| formula | space group | case | theory | remark | result |
|---|---|---|---|---|---|
| MnTcO3 | Pnma | - | r²SCAN+U with independent particles and r²SCAN+U's gap, where absorption reaches 1 per μm | 0.50 eV above the gap | photon energy at which the absorption coefficient reaches 1 μm⁻¹ 1.38 eV |
| Ga5As5H5IBr4 | Cm, no. 8 | - | r²SCAN+rVV10 with independent particles and HSE06's gap, where absorption reaches 1 per μm | - | photon energy at which the absorption coefficient reaches 1 μm⁻¹ 1.87 eV |
| Cu2Hg3Ga2S2Cl6 | P-1, no. 2 | gap: own, wavelength: 1064, thickness: 500 | r²SCAN with independent particles and HSEsol's gap, where absorption reaches 1 per μm | - | photon energy at which the absorption coefficient reaches 1 μm⁻¹ 2.56 eV |
| tetragonal barium titanium oxide | - | - | r²SCAN+rVV10 with independent particles and HSE06's gap, where absorption reaches 1 per μm | by direct transitions alone, 0.39 eV above the indirect gap | photon energy at which the absorption coefficient reaches 1 μm⁻¹ 3.71 eV |
| Nb2V4O9 | P-3c1, no. 165 | gap: HSE06, wavelength: 589, thickness: 30 | r²SCAN+U with independent particles and HSE06's gap, where absorption reaches 1 per μm | - | photon energy at which the absorption coefficient reaches 1 μm⁻¹ 1.74 eV |
| Tl2TaNbO6 | R3 | - | r²SCAN with independent particles and HSE06's gap, where absorption reaches 1 per μm | by direct transitions alone, 0.92 eV above the indirect gap | photon energy at which the absorption coefficient reaches 1 μm⁻¹ 4.69 eV |
| HfTiMoO7 | Cmcm | gap: HSE06, wavelength: 589, thickness: 500 | r²SCAN with independent particles and HSE06's gap, where absorption reaches 1 per μm | by direct transitions alone, 0.74 eV above the indirect gap | photon energy at which the absorption coefficient reaches 1 μm⁻¹ 2.15 eV |
| Ga2SnSe3 | P6_3mc, no. 186 | - | r²SCAN+rVV10 with independent particles and HSE06's gap, where absorption reaches 1 per μm | by direct transitions alone, 0.43 eV above the indirect gap | photon energy at which the absorption coefficient reaches 1 μm⁻¹ 1.84 eV |
| molybdenum dioxydichloride | C2/m, no. 12 | - | r²SCAN with independent particles and HSE06's gap, where absorption reaches 1 per μm | 0.53 eV above the gap | photon energy at which the absorption coefficient reaches 1 μm⁻¹ 3.52 eV |
| lithium indium ditelluride | Pmc2_1, no. 26 | gap: G0W0, wavelength: 589, thickness: 500 | r²SCAN+rVV10 with independent particles and G0W0's gap, where absorption reaches 1 per μm | - | photon energy at which the absorption coefficient reaches 1 μm⁻¹ 2.38 eV |
| Ta2V4O9 | C2/c, no. 15 | - | r²SCAN+U with independent particles and r²SCAN+U's gap, where absorption reaches 1 per μm | by direct transitions alone, 0.12 eV above the indirect gap | photon energy at which the absorption coefficient reaches 1 μm⁻¹ 1.19 eV |
| GeS | Cmcm | - | r²SCAN+D4 with independent particles and HSE06's gap, where absorption reaches 1 per μm | by direct transitions alone, 0.26 eV above the indirect gap | photon energy at which the absorption coefficient reaches 1 μm⁻¹ 1.16 eV |
| GdNiO3 | Pnma | gap: HSE06, wavelength: 633, thickness: 200 | r²SCAN+U with independent particles and HSE06's gap, where absorption reaches 1 per μm | by direct transitions alone, 0.30 eV above the indirect gap | photon energy at which the absorption coefficient reaches 1 μm⁻¹ 1.20 eV |
| Pb6Lu2O9 | Cccm, no. 66 | - | r²SCAN with independent particles and HSE06's gap, where absorption reaches 1 per μm | by direct transitions alone, 0.17 eV above the indirect gap | photon energy at which the absorption coefficient reaches 1 μm⁻¹ 2.88 eV |
| cubic strontium manganese trioxide | - | - | r²SCAN+U with independent particles and r²SCAN+U's gap, where absorption reaches 1 per μm | 0.46 eV above the gap | photon energy at which the absorption coefficient reaches 1 μm⁻¹ 1.29 eV |
| CuGeSbTeSe2 | R3m, no. 160 | - | r²SCAN with independent particles and HSE06's gap, where absorption reaches 1 per μm | by direct transitions alone, 0.16 eV above the indirect gap | photon energy at which the absorption coefficient reaches 1 μm⁻¹ 0.70 eV |
| ZnSnO2 | Pca2_1, no. 29 | - | r²SCAN with independent particles and HSE06's gap, where absorption reaches 1 per μm | by direct transitions alone, 0.09 eV above the indirect gap | photon energy at which the absorption coefficient reaches 1 μm⁻¹ 3.27 eV |
| Cs8NaYZr3As8 | P222, no. 16 | - | an independent-particle absorption spectrum (r²SCAN, shifted to HSE06's gap) | - | photon energy at which the absorption coefficient reaches 1 μm⁻¹ 1.26 eV; long-wavelength birefringence in the independent-particle approximation 0.561; difference in optical absorption threshold between polarizations 0.64 eV; static refractive index in the independent-particle approximation 2.54; independent-particle electronic dielectric constant 6.43; photovoltaic efficiency limit for an absorber thickness of 100 nm 24.2 % |
| KInBr2 | Cmcm, no. 63 | - | r²SCAN with independent particles and HSE06's gap, where absorption reaches 1 per μm | by direct transitions alone, 0.14 eV above the indirect gap | photon energy at which the absorption coefficient reaches 1 μm⁻¹ 2.07 eV |
| AlCr12Rh7O48 | R3, no. 146 | - | r²SCAN+U with independent particles and r²SCAN+U's gap, where absorption reaches 1 per μm | by direct transitions alone, 0.03 eV above the indirect gap | photon energy at which the absorption coefficient reaches 1 μm⁻¹ 1.17 eV |
| HgIn2Se2 | P-3m1, no. 164 | - | r²SCAN with independent particles and HSE06's gap, where absorption reaches 1 per μm | - | photon energy at which the absorption coefficient reaches 1 μm⁻¹ 1.13 eV |
| Cd4ZnSe5 | R3m, no. 160 | - | r²SCAN with independent particles and HSE06's gap, where absorption reaches 1 per μm | - | photon energy at which the absorption coefficient reaches 1 μm⁻¹ 1.62 eV |
| SrCuO2 | Cmcm | - | r²SCAN+U with independent particles and r²SCAN+U's gap, where absorption reaches 1 per μm | by direct transitions alone, 0.06 eV above the indirect gap | photon energy at which the absorption coefficient reaches 1 μm⁻¹ 1.87 eV |
| brookite titania | Pbca, no. 61 | gap: HSE06, wavelength: 589, thickness: 500 | r²SCAN with independent particles and HSE06's gap, where absorption reaches 1 per μm | - | photon energy at which the absorption coefficient reaches 1 μm⁻¹ 4.09 eV |
| GaN5 | Cm, no. 8 | - | r²SCAN with independent particles and HSE06's gap, where absorption reaches 1 per μm | by direct transitions alone, 0.27 eV above the indirect gap | photon energy at which the absorption coefficient reaches 1 μm⁻¹ 4.91 eV |
| YGeSiH4BrF2 | P2/m, no. 10 | - | r²SCAN with independent particles and HSE06's gap, where absorption reaches 1 per μm | - | photon energy at which the absorption coefficient reaches 1 μm⁻¹ 3.46 eV |
| Zn9Ga4Te11 | Cm | gap: HSE06, wavelength: 589, thickness: 500 | r²SCAN with independent particles and HSE06's gap, where absorption reaches 1 per μm | - | photon energy at which the absorption coefficient reaches 1 μm⁻¹ 0.89 eV |
| AgScHfO4 | Pnma, no. 62 | - | an independent-particle absorption spectrum (r²SCAN, shifted to HSE06's gap) | by direct transitions alone, 0.62 eV above the indirect gap | photon energy at which the absorption coefficient reaches 1 μm⁻¹ 4.43 eV |
| SiP4SeCl2 | P-1, no. 2 | gap: HSE06, wavelength: 589, thickness: 500 | r²SCAN with independent particles and HSE06's gap, where absorption reaches 1 per μm | - | photon energy at which the absorption coefficient reaches 1 μm⁻¹ 1.16 eV |
| Al5Nb3O12 | Cmcm, no. 63 | - | r²SCAN+rVV10 with independent particles and HSE06's gap, where absorption reaches 1 per μm | by direct transitions alone, 0.18 eV above the indirect gap | photon energy at which the absorption coefficient reaches 1 μm⁻¹ 2.16 eV |
| MgP3Te | P2_1, no. 4 | - | r²SCAN+rVV10 with independent particles and HSE06's gap, where absorption reaches 1 per μm | - | photon energy at which the absorption coefficient reaches 1 μm⁻¹ 0.89 eV |
| Na4CuO3 | Immm, no. 71 | - | r²SCAN+U with independent particles and r²SCAN+U's gap, where absorption reaches 1 per μm | by direct transitions alone, 0.69 eV above the indirect gap | photon energy at which the absorption coefficient reaches 1 μm⁻¹ 1.50 eV |